- Ti2Rh5Ge (space group Pbam): r²SCAN real part of the dielectric constant at a wavelength of 633 nm 19, imaginary part of the relative permittivity at 633 nm 34
- AuIn5Se8 (space group C2): r2SCAN + SOC electronic band gap at the r2SCAN+SOC level 0.25 eV
- SrMoN3 (space group P1): r²SCAN energy spacing of the two uppermost valence bands 0.54 eV
- Y8NiAl3 (space group P63mc): r²SCAN yttrium 4d density of states at the Fermi energy per eV per yttrium atom 0.68, nickel 3d density of states at the Fermi energy per eV per nickel atom 0.29, aluminum 3p density of states at the Fermi energy per eV per aluminum atom 0.28
- Ca2ScPd5Zn2 (space group P4/mbm): r²SCAN plasma frequency 3.90 eV, vF,rms 5.46 ×10⁵ m/s, product of electrical resistivity ρ and carrier mean free path λ 18.8 ×10⁻¹⁶ Ω m², ωp,min 3.30 eV, largest principal plasma frequency 4.89 eV, ρ0λ along the best axis 12.9 ×10⁻¹⁶ Ω m²
- cubic potassium magnesium trichloride: r2SCAN shifted to the HSE06 gap E_onset (direct absorption, α = 10/μm) 7.41 eV, coefficient of direct absorption for 589 nm light 0.00 per μm, ideal solar cell efficiency for a 0.5 μm thick absorber with direct absorption only 0.0 %
- La2Rh3Ir (space group R-3m): r²SCAN imaginary part of the interband dielectric function at 0.5 eV 68, imaginary part of the interband dielectric function at 0.75 eV 62, imaginary part of the interband dielectric function at 1 eV 53, imaginary part of the interband dielectric function at 1.25 eV 55, imaginary part of the interband dielectric function at 1.5 eV 47, imaginary part of the interband dielectric function at 2 eV 25
- Y4N3S (space group P63/mmc): HSE calculated band gap 0.00 eV
- Na3NpO4(OH)2·6H2O (space group C2/c): r2SCAN + SOC VB spin splitting 0.00 meV, coefficient α of the SOC-induced valence-band spin splitting 0.00 eV Å, SOC-induced conduction-band spin splitting 0.00 meV, CB spin-splitting coefficient α 0.00 eV Å
- C13H20BNO2 (space group P-1): r2SCAN+rVV10 formation energy -0.26 eV atom⁻¹
- Ca2RuN3 (space group Cmce): r²SCAN mean atomic volume 14.5 Å^3/atom
- MgMn2Pd5 (space group I4/mmm): r²SCAN B0 140 GPa